Computed values

Q: What does HSE06@PBE give for B6N5Sb [No. 155]?
A: The calculated Eg^dir is 1.593 eV.